{"compound": "AlTi2RhCu2", "space_group": "I4/mmm, no. 139", "method": "MACE-MPA-0 (machine-learned potential)", "formation energy from the elements [eV per atom]": -0.44}
{"compound": "RhLa3Se2", "space_group": "I4/mmm, no. 139", "method": "HSE06 hybrid DFT", "remark": "doubtful: it includes the strain energy of another functional's geometry", "formation energy from the elements [eV per atom]": -1.73}
{"compound": "Al2Co3Mg", "space_group": "P4/mmm, no. 123", "method": "r2SCAN meta-GGA", "remark": "doubtful: it includes the strain energy of another functional's geometry", "formation energy from the elements [eV per atom]": -0.29}
{"compound": "Ag3ScY2S6", "space_group": "P31m, no. 157", "method": "r2SCAN meta-GGA", "formation energy from the elements [eV per atom]": -1.54}
{"compound": "PbSnS2", "space_group": "P21/c", "system": "sheet, 1 layer", "method": "MACE-MPA-0 (machine-learned potential)", "remark": "doubtful: it includes the strain energy of another functional's geometry", "formation energy from the elements [eV per atom]": -0.45}
{"compound": "SrCaMg5Ag", "space_group": "Pm", "method": "MS1", "remark": "doubtful: it includes the strain energy of another functional's geometry", "formation energy from the elements [eV per atom]": -0.09}
{"compound": "L12 Rh3Nb", "method": "r2SCAN+rVV10", "formation energy from the elements [eV per atom]": -0.58}
{"compound": "GaRhIr5Mo", "space_group": "Pmmm, no. 47", "method": "r2SCAN meta-GGA", "formation energy from the elements [eV per atom]": -0.30}
{"compound": "SnPb3Se2Te2", "space_group": "Cm, no. 8", "method": "r2SCAN meta-GGA", "formation energy from the elements [eV per atom]": -0.52}
{"compound": "PtLiNa3O4", "space_group": "Cm, no. 8", "method": "HSE06 hybrid DFT", "formation energy from the elements [eV per atom]": -1.14}
{"compound": "Ba3Fe2O8", "space_group": "R-3m", "method": "MS-B86bl", "remark": "doubtful: it includes the strain energy of another functional's geometry", "formation energy from the elements [eV per atom]": -1.89}
{"compound": "Ni7Fe", "space_group": "P-6m2, no. 187", "method": "PET-OMat-S (machine-learned potential)", "formation energy from the elements [eV per atom]": 0.01}